First-principles data

Calculations on the recoil ejection of Cl from the surface of dimerized Si(100) (2×1) precovered with one H per dimer atom and loaded with an additional 2.5 HCl per nm² (kick along the outward normal to the Cl atom, which has 1 Cl-Si bond to the surface and is outermost, 1.18 nm² cell at 0 K) with r²SCAN (remark: this method missed its lab check on differences between elements' cohesive energies) yield a frozen-geometry removal energy E_rem of neutral Cl of 4.50 eV.